Formula & Space group & Method & Calculated electronic band gap [eV] \\
\hline
Ba4PdSe5 & I4/m & HSE06 & 0.93 \\
Ti3VC4 & Pm-3m & r2SCAN & 0.00 \\
CuHg$_{6}$Zn$_{8}$CmSe$_{8}$S$_{8}$ & Cm, no. 8 & HSE06 & 1.32 \\
BaAs & P-62m & HSE06 & 0.95 \\
TiTeO5 & P21/c & HSE06 & 3.65 \\
Cd$_{2}$SCl$_{2}$ & P-3m1, no. 164 & HSE06 & 3.02 \\
AgVMoO8Te & P2_1/c & HSE06 & 3.90 \\
KNbN$_{2}$ & Pbca, no. 61 & HSE06 & 3.19 \\